An aluminum dopant on an indium site (Al_In) (site 1 of 2) in In6ZnY (space group P4/mmm) (on 1 of 24 sublattice sites) was studied in HSE06, where its density of states within about 0.4 eV of the Fermi level equals 0.414 states/eV per atom.

Al4Ti7NaN4 (space group Aem2) (two solute atoms far from each other) was studied in HSE06, where its density of states within about 0.4 eV of the Fermi level equals 0.283 states/eV per atom.

ZrScSr2O6 (space group P21/c) was studied in HISS, where its density of states within about 0.4 eV of the Fermi level equals 0.656 states/eV per atom.

Within OFR2, neutral interstitial nitrogen (N_i) in In4CuPd15 (space group P4/mmm) (supercell of 40 atoms) is found to have a density of states within about 0.4 eV of the Fermi level of 0.757 states/eV per atom.